compound, case, theory, remark, result
a free-standing (110) film of 2 cation layers cut from rutile (P42/mnm) SnO2, bare, r²SCAN+rVV10, not checked against measurements, "out-of-plane distance between metal-ion layers 1 and 2, numbered from each free surface and averaged over the two 3.447 Å"
a free-standing (011) film of 5 cation layers cut from polar orthorhombic (Pmn21) HfO2, "indexed on a 3.4 × 5.1 × 3.8 Å cell, with 1 HF taken up on each face per 43 Å² cell, faces named by its polarization as cut", r²SCAN+rVV10, "not checked against measurements; the film left that phase as it relaxed, and what it became depends on the search", "out-of-plane distance between metal-ion layers 1 and 2, numbered from the positively poled face 3.144 Å; out-of-plane distance between metal-ion layers 2 and 3, numbered from the positively poled face 3.155 Å; out-of-plane distance between metal-ion layers 3 and 4, numbered from the positively poled face 3.160 Å; out-of-plane distance between metal-ion layers 4 and 5, numbered from the positively poled face 3.153 Å"
a free-standing (010) film of 10 cation layers cut from θ (C2/m) Al2O3, "indexed on a 11.8 × 2.9 × 5.6 Å cell, with 3 H2O taken up on each face per 64 Å² cell", r²SCAN+rVV10, not checked against measurements, "out-of-plane distance between metal-ion layers 1 and 2, numbered from each free surface and averaged over the two 1.359 Å; out-of-plane distance between metal-ion layers 2 and 3, numbered from each free surface and averaged over the two 1.501 Å; out-of-plane distance between metal-ion layers 3 and 4, numbered from each free surface and averaged over the two 1.440 Å; out-of-plane distance between metal-ion layers 4 and 5, numbered from each free surface and averaged over the two 1.459 Å; out-of-plane distance between metal-ion layers 5 and 6, numbered from each free surface and averaged over the two 1.449 Å"
free-standing β-Ga₂O₃ (2̄01) slab (C2/m phase) with 6 cation layers, "indexed on a 12.2 × 3.0 × 5.8 Å cell, 2×1 cell, with 2 × (O added as a peroxide) on each face per 45 Å² cell", r²SCAN+rVV10, not checked against measurements, "out-of-plane distance between metal-ion layers 1 and 2, numbered from each free surface and averaged over the two 2.056 Å; out-of-plane distance between metal-ion layers 2 and 3, numbered from each free surface and averaged over the two 2.798 Å; out-of-plane distance between metal-ion layers 3 and 4, numbered from each free surface and averaged over the two 1.862 Å"
"substrate-free GeO₂ film (tetragonal rutile, P42/mnm) with (110) orientation and 8 layers of cations", bare, r²SCAN+rVV10, not checked against measurements, "out-of-plane distance between metal-ion layers 1 and 2, numbered from each free surface and averaged over the two 3.138 Å; out-of-plane distance between metal-ion layers 2 and 3, numbered from each free surface and averaged over the two 3.123 Å; out-of-plane distance between metal-ion layers 3 and 4, numbered from each free surface and averaged over the two 3.110 Å; out-of-plane distance between metal-ion layers 4 and 5, numbered from each free surface and averaged over the two 3.116 Å"
isolated slab with 8 metal-atom layers built from bulk ferroelectric Pca21 ZrO₂ in the (011) orientation, "polar axis c, with 1 × (3 O replaced by 2 N) on each face per 38 Å² cell", r²SCAN+rVV10, not checked against measurements, "out-of-plane distance between metal-ion layers 1 and 2, numbered from the positively poled face 1.630 Å; out-of-plane distance between metal-ion layers 3 and 4, numbered from the positively poled face 1.707 Å"
a free-standing (001) film of 6 cation layers cut from tetragonal (P42/nmc) Hf0.5Zr0.5O2, "indexed on a 3.6 × 3.6 × 5.2 Å cell, Hf and Zr in alternate planes, at +1.5% biaxial strain, bare", r²SCAN+rVV10, not checked against measurements; it may have no barrier to the lower form; only metastable, "out-of-plane distance between metal-ion layers 1 and 2, numbered from each free surface and averaged over the two 2.732 Å; out-of-plane distance between metal-ion layers 2 and 3, numbered from each free surface and averaged over the two 2.580 Å; out-of-plane distance between metal-ion layers 3 and 4, numbered from each free surface and averaged over the two 2.605 Å"
6-cation-layer free-standing (0001) slab of hexagonal wurtzite GaN (P63mc), "2×2 cell, with 4 × (Cl⁻ added on the positive face and H⁺ added on the negative face) per 35 Å² cell", r²SCAN+rVV10, not checked against measurements; the relaxation didn't fully converge, "out-of-plane distance between metal-ion layers 1 and 2, numbered from the positively poled face 2.601 Å; out-of-plane distance between metal-ion layers 2 and 3, numbered from the positively poled face 2.605 Å; out-of-plane distance between metal-ion layers 3 and 4, numbered from the positively poled face 2.606 Å; out-of-plane distance between metal-ion layers 4 and 5, numbered from the positively poled face 2.607 Å; out-of-plane distance between metal-ion layers 5 and 6, numbered from the positively poled face 2.614 Å"